First-principles data

ScTaGe (P4/nmm) was studied in r²SCAN, harmonic, where its ω_max (r2SCAN) equals 243 1/cm, its lowest cell-doubling phonon frequency (r2SCAN, negative if imaginary) equals 45 1/cm, its ratio of upper to lower edge energy of the lowest-energy phonon gap with the r2SCAN meta-GGA (taken as 1 if gapless) equals 1 and its r2SCAN harmonic volumetric specific heat at 298 K equals 2.054 MJ/(m³·K).

Na2Sr4N (I41/amd) was studied in DFT (r2SCAN), where its √⟨v_F²⟩ equals 3.60 10⁵ m/s, its ωp,a equals 2.47 eV, its Drude plasma frequency for E ∥ b equals 2.47 eV and its plasma frequency along the c axis equals 1.97 eV.

Within hybrid DFT (HSE06), wurtzite-stannite Cu₂CdSiS₄ is found to have a birefringence at 248 nm from the HSE06 band structure of 0.144 and a refractive index n at 248 nm from the HSE06 band structure of 3.06.

Y2AgS (R-3m) was studied in DFT (r2SCAN), where its formation energy per atom equals -1.21 eV per atom.